formula & system & theory & remark & hole mass (harmonic mean over directions) [m_e] \\
\hline
triclinic Mg₂V₂O₇ & +3% (001) biaxial strain, out-of-plane dimension fixed & PBEsol & doubtful & 2.998 \\